Task: estimate the WC result for a (101̄0)-oriented Rb₂AgCoCl₆ surface in #164 (11.8 Å film).
Answer: VBM depth below vacuum 4.6 eV

Q: What does WC give for a (101)-oriented Zr₄TiZn surface in #123 (12.0 Å film)?
A: The average DOS within approximately ±0.2 eV of the Fermi level is 1.405 states/eV per atom.